Computed values

Compound  Case  Functional  Remark  Result
α-quartz silica  complex of a C-on-Si substitution and a Ga-on-Si substitution, charge 0, spin 1/2, about C1 symmetry, nucleus: Si with 4 O at 1.61 to 1.62 Å, 3.52 Å from the atom with the most spin  HSE  the isotropic part lacks core polarization  ²⁹Si principal hyperfine coupling constant (smallest in magnitude) 0.87 MHz; ²⁹Si hyperfine parameter A2 (principal values ordered by magnitude) 2.09 MHz; largest-magnitude principal value of the ²⁹Si hyperfine tensor 2.20 MHz
H-Si(110) surface with each top Si atom singly terminated  etch step (*Si)(*SiH)2Si(OH) + H2O(g) + NH3(g) → (*Si)(*SiH)Si(OH)2 + *SiH2 + NH3(g) (H2O breaking the Si-Si chain bond, with NH3 as the proton's relay), 1.25 nm² cell  transition-state theory on r²SCAN+rVV10  this method missed its lab check on barriers  log₁₀ of the surface reaction rate constant k (s⁻¹) from the adsorbed state at 25 °C -24.8; log₁₀ of the surface reaction rate constant k (s⁻¹) from the adsorbed state at 250 °C -9.5; log₁₀ of the surface reaction rate constant k (s⁻¹) from the adsorbed state at 600 °C -1.4
the transition state in the aqueous cleavage of the Ge-Ge bond of GeH2(GeH3)-GeH3 (a cluster model of germanium) by water (helped by HF)  3 further explicit waters, etchant at 1 mol/L, direct path with no adduct; at this point: Ge-O forms, Ge-Ge breaks and H transfer  B3LYP-D4/C-PCM  -  Ge-Ge bond distance (bond to the leaving group) 3.524 Å; magnitude of the imaginary wavenumber 44 cm-1; r(Ge–O, forming) 1.951 Å; angle θ between the incipient bond and the bond to the leaving group (LG) 177 deg
zinc-blende boron phosphide  Ti-on-B substitution  r²SCAN with HSE06 band edges + a polaron self-interaction correction  such peaks were too low in GaN; this method missed its lab check on levels  Eem (radiative h⁺ capture, initial charge 0) 1.06 eV